[rev-vdW-DF2] cyclo[C(CCH)CCHCHCHCH] adsorbed on Mo(110) (remark: this method missed its lab check): formation energy (reference species: CH4(g), H2(g)) = 6.23 eV
[scalar-relativistic CCSD(T)] isolated neutral B–Rh diatomic system, zero of energy at infinitely separated atoms, lowest electronic state obtained (remark: not checked against measurements): interaction potential at an internuclear distance of 0.4 Å = 884.6 eV, interaction potential at an internuclear distance of 0.45 Å = 637.8 eV, interaction potential at an internuclear distance of 0.5 Å = 471.8 eV, interaction potential at an internuclear distance of 0.6 Å = 270.7 eV, interaction potential at an internuclear distance of 0.7 Å = 158.1 eV, interaction potential at an internuclear distance of 0.8 Å = 90.48 eV
[CCSD(T)//ωB97X-D3(BJ)] the gas-phase dissociation GeHCl → GeCl + H (remark: not checked against measurements): energy required to break the bond at T = 0 K = 2.80 eV
[rev-vdW-DF2] surface decomposition of HCO* to CH* + O* on the Al termination of Al3Ti(110) (remark: this method missed its lab check): activation energy from the adsorbed reactant = 0.11 eV
[HSE06 on r2SCAN geometries] In-Zn-O in the amorphous phase (In:Zn at. ratio 1:5), Zn atom (bonded to 4 O; 2.04 Å from the defect) at an O vacancy (charge +2; the missing O was bonded to 4 Zn; nearest metals Zn at 1.9 Å, Zn at 2.0 Å, Zn at 2.1 Å, Zn at 2.5 Å and Zn at 2.9 Å) (remark: such values missed their lab check; a learned potential made the glass): C_Q (e²qQ/h) of ⁶⁷Zn = 50.2 MHz
[DFT (r2SCAN)] F on O's site in a stack of amorphous Al2O3 between W(110) electrodes, 1.9 Å from the electrode's outer plane at interface 1, at a site bonded to 1 Al + 3 W, 8.8×10¹³ per cm² (remark: one site in one model): d(F–Al), shortest bond of the F atom = 1.88 Å
[LAK on r2SCAN geometries] amorphous InGaZnO4 of low density (5.53 g/cm³), Zn atom (bonded to 4 O; 2.80 Å from the defect) at an O vacancy (charge 0; the missing O was bonded to 1 In, 1 Ga and 1 Zn; nearest metals Zn at 1.4 Å, Ga at 1.7 Å, In at 1.9 Å, Zn at 2.8 Å and Zn at 3.4 Å) (remark: such values missed their lab check; a learned potential made the glass): C_Q (e²qQ/h) of ⁶⁷Zn = -24.9 MHz
[a collision-limit estimate on PBE0-D3(BJ)] gas-phase reaction InEt2 → InEt + Et (remark: not checked against measurements): common logarithm of an upper bound on the high-pressure-limit rate constant in s⁻¹ at 200 °C = 8.3, common logarithm of an upper bound on the high-pressure-limit rate constant in s⁻¹ at 300 °C = 10.2, common logarithm of an upper bound on the high-pressure-limit rate constant in s⁻¹ at 400 °C = 11.4
[RPBE] elemental silicon (Si) (Fd-3m), ordered alloy with O substituting for 1 of 16 Si atoms, uncharged Imm2 Si15O, stretched in the [111] direction, transverse and shear stresses relaxed (remark: not checked against measurements; the cell distorts with no load, and only one orientation of that was followed; earlier instabilities weren't tested): ideal tensile strength σ_ideal at the first Cauchy stress maximum = 14.7 GPa, nominal tensile strain at the stress maximum = 17.5 %, change in ideal tensile strength relative to the pure host = -19.8 %
[RPBE ΔSCF on r2SCAN+rVV10 geometries] adsorbate-free Al (111) facet, N atom (in C6H18HfN3; bonded to 2 C and Hf, and to Al of the surface) of the adsorbed product of the step Hf(NMe2)4 → Hf(NMe2)3* + NMe2*, θ = 0.91 nm⁻² (remark: its lab check passed, but had no case like this; the product may have lower forms): N 1s core-level binding energy relative to EF (calibrated against one experimental peak) = 399.03 eV
[DFT (r2SCAN)] amorphous phase of In-Ga-Zn-O with 4:1:1 cation stoichiometry, In atom (with a share of the trapped electrons; neighbours O at 2.16, 2.22, 2.25, 2.27 and 2.61 Å; nearest metal In at 2.73 Å; 5.83 Å from the defect) at an O vacancy holding one H (charge -1; as H on metal; the missing O was bonded to 3 In and 1 Zn; nearest metals Zn at 1.6 Å, In at 2.1 Å, In at 2.2 Å, In at 3.6 Å and In at 3.7 Å) (remark: a learned potential made the glass; it may ionize in a larger cell; metals trap two of the electrons, and in HSE06 such forms are almost never as stable as charge +1; includes a lasting rearrangement of the glass): sphere-projected s population difference for the same atom (defective minus defect-free) = 0.07
[r2SCAN+rVV10] single Cu adatom on the W(110) surface whose outermost layer is one-quarter Au (remark: not checked against measurements; the added element's arrangement is assumed): Ed (hopping, easiest direction) = 0.641 eV, surface exchange barrier = 0.465 eV
[ωB97X-D3(BJ)] gaseous CoF2(NH2)⁻, quartet, anion of: amidodifluorocobalt (remark: a structure keeps a stray imaginary mode): Co–F interatomic distance (central atom to ligand) = 1.870 Å, r(Co-N) = 1.892 Å, ∠F–Co–F = 119 deg, F–Co–N angle = 120 deg
[DFT (r2SCAN)] zirconium monocarbide (ZrC) (Fm-3m), hydrogen trapped by the carbon vacancy, H at a site neighboring 6 Zr: net Bader charge of hydrogen = -0.74 e, H Bader volume = 8.8 Å³
[DFT (r2SCAN)] near-interface Si dangling bond backed by three C, SiO2 on the polar faces of 4H-SiC, model 3, 0.6 Å into the 4H-SiC from interface 1, the Si face, (0001), of 4H-SiC against SiO2, total charge +1, reaction: Si-H + H in a bond of the channel → bare Si + H2 (remark: one path at one site in one model; the same calculation in HSE06 missed its lab check): forward activation energy = 1.14 eV, Ea,rev = 1.05 eV, energy difference between final and initial states, E_f − Ei = 0.09 eV
[PBEsol on r2SCAN+rVV10 geometries] rutile TiO2 with 1 Ge for Ti in 8 formula units, (110) film at +2% biaxial strain, space group C2/m, the ideal rutile cell's axes a ≤ b (remark: not checked against measurements; for one orientation of the dopants): mean Born effective charge Z*aa of O = -2.87 e, mean O BEC along b = -2.87 e, average Born effective charge of O along the c axis = -3.49 e